orthorhombic Cu2MoO4(111) surface [Fddd], terminated by half a layer of Cu over CuO3, from the bulk band edges by DFT (r2SCAN) -> electron affinity 3.78 eV